Q: What does r2SCAN+rVV10 give for a shorted capacitor of polar (Pca21) Hf0.5Zr0.5O2 (001) between Ti-ended TiN(111) electrodes (8 cation planes thick, ordered alloy, rock-salt TiN strained to fit the film, abrupt single-domain model, polarization counted from cubic fluorite, polarized from bottom to top, with one O vacancy between cation planes 7 and 8 from the bottom, on a site that is threefold in the bulk, one per 79 Å², neutral cell, planes counted from the interface that the polarization points away from) (remark: not checked against measurements; the film became distorted at an interface)?
A: The average Bader charge of the cations in cation plane 7 is 2.44 e and the average Bader charge of the cations in cation plane 8 is 1.79 e.

Task: estimate the r2SCAN+rVV10 result for a short-circuited capacitor of tetragonal P4mm BaTiO$_3$(001) with Ni-terminated NiAl(001) electrodes (17 cation planes thick, ending in TiO2, CsCl-type NiAl strained to fit the film, abrupt single-domain model, planes counted from the interface that the polarization points away from) (remark: not checked against measurements).
Answer: average Bader charge of the cations in cation plane 7 2.29 e, average Bader charge of the cations in cation plane 8 1.56 e, average Bader charge of the cations in cation plane 9 2.29 e, average Bader charge of the cations in cation plane 10 1.56 e, average Bader charge of the cations in cation plane 11 2.29 e and average Bader charge of the cations in cation plane 12 1.56 e

Task: estimate the r2SCAN+rVV10 result for a wurtzite Al$_{0.67}$Sc$_{0.33}$N(0001) film sandwiched between two Al(111) electrodes under short-circuit boundary conditions (8 cation planes thick, ordered alloy with zigzag chains of the rarer cation, fcc Al strained to fit the film, abrupt single-domain model, planes counted from the interface that the polarization points away from) (remark: not checked against measurements; an electrode reconstructed).
Answer: average Bader charge of the cations in cation plane 7 2.23 e and average Bader charge of the cations in cation plane 8 2.06 e

Task: estimate the r2SCAN+rVV10 result for a tetragonal PbTiO$_3$(001) thin film (space group P4mm) with platinum (001) top and bottom electrodes shorted together (17 cation planes thick, ending in PbO, fcc Pt strained to fit the film, abrupt single-domain model, with Sr in place of all the outermost cations at its top interface, polarized away from the top interface, planes counted from the interface that the polarization points away from) (remark: not checked against measurements).
Answer: average Bader charge of the cations in cation plane 7 1.43 e, average Bader charge of the cations in cation plane 8 2.29 e, average Bader charge of the cations in cation plane 9 1.43 e, average Bader charge of the cations in cation plane 10 2.29 e, average Bader charge of the cations in cation plane 11 1.43 e and average Bader charge of the cations in cation plane 12 2.29 e

Task: estimate the r2SCAN+rVV10 result for an MFM capacitor at V = 0 (film: Pca21 Hf$_{0.5}$Zr$_{0.5}$O$_2$ (001), both electrodes: Mo (110)) (8 cation planes thick, ordered alloy, bcc Mo strained to fit the film, abrupt single-domain model, polarization counted from cubic fluorite, with 1/2 N added for each outermost cation at its top interface, polarized away from the top interface, planes counted from the interface that the polarization points away from) (remark: not checked against measurements).
Answer: average Bader charge of the cations in cation plane 7 2.66 e and average Bader charge of the cations in cation plane 8 2.27 e

Q: What does r2SCAN+rVV10 give for a short-circuited metal-ferroelectric-metal capacitor of P4mm PbZr$_{0.5}$Ti$_{0.5}$O$_3$(001) with NiO$_2$-terminated LaNiO$_3$(001) as the metal (17 cation planes thick, ending in PbO, ordered alloy, cubic perovskite LaNiO3 strained to fit the film, abrupt single-domain model, planes counted from the interface that the polarization points away from) (remark: not checked against measurements; the electrode is strained by up to 5.1%)?
A: The average Bader charge of the cations in cation plane 7 is 1.40 e, the average Bader charge of the cations in cation plane 8 is 2.47 e, the average Bader charge of the cations in cation plane 9 is 1.40 e, the average Bader charge of the cations in cation plane 10 is 2.47 e, the average Bader charge of the cations in cation plane 11 is 1.40 e and the average Bader charge of the cations in cation plane 12 is 2.46 e.